{"formula": "(10-10) (NH₄)₂W₃(S₂)₆S surface", "sg": "P31m, no. 157", "case": "against: water", "xc": "band alignment (HSE06, as a correction to r2SCAN+rVV10)", "energy difference EC − E(H⁺/H₂) at pH 7 (HSE06, vacuum scale) [eV]": 1.29, "depth of the valence band edge below the water oxidation level at pH 7 with the HSE06 hybrid functional [eV]": 0.15, "min(HER margin, OER margin) at pH = 7 (HSE06, most stable surface) [eV]": 0.15}
{"formula": "tungsten sulfide (W₇S₃₀)", "sg": "P1, no. 1", "case": "(001) face", "xc": "band alignment (HSE06, as a correction to r2SCAN+rVV10)", "energy difference EC − E(H⁺/H₂) at pH 7 (HSE06, vacuum scale) [eV]": 0.57, "depth of the valence band edge below the water oxidation level at pH 7 with the HSE06 hybrid functional [eV]": 0.60, "min(HER margin, OER margin) at pH = 7 (HSE06, most stable surface) [eV]": 0.57}